DFT results

## PtAg5 in Cmmm
PBEsol results
bulk elastic modulus: 141 GPa

## InSbS3 in Cmc2_1
rVV10 results
remark: without LO-TO splitting
highest Γ-point phonon frequency: 293 cm-1

## In3CdBa in I4mm
PET-OMAD-S (machine-learned potential) results
Voigt–Reuss–Hill shear modulus: 19.12 GPa
VRH-averaged elastic modulus E: 49.39 GPa
elastic stiffness coefficient c11: 57.73 GPa
elastic stiffness coefficient c12: 24.89 GPa
elastic stiffness coefficient c13: 30.18 GPa
elastic stiffness coefficient c33: 73.15 GPa

## SnInPdMg in P3m1
HSE06 results
volume: 23.1 Å^3/atom

## HgCs2I in Cmcm, lattice fixed to that of Cs2HgBr
r2SCAN results
electronic DOS in a window of about ±0.2 eV centered on the Fermi energy: 0.445 states/eV per atom

## Mo9Ti2Ta in Immm
LDA results
electronic DOS in a window of about ±0.4 eV centered on the Fermi energy: 0.633 states/eV per atom

## GaMgTlI2Br4 in C2
TASK results
remark: doubtful
hole effective mass (harmonic mean over directions): 1.061 m0

## Ti3Ru2Ga in P4/mmm
HSE06 results
lowest zone-center optical phonon frequency (negative if imaginary): 123.6 cm-1

## Ba4P2O in Cmce
HSE06 results
computed bandgap: 1.62 eV

## AlHf4 in I4/m
PBEsol results
volume: 20.3 Å^3/atom

## MnZnSn2O6 in R3
r2SCAN results
volume: 11.7 Å^3/atom

## TlRbS in R3m
r2SCAN+D3(BJ)-ATM results
volume: 33.5 Å^3/atom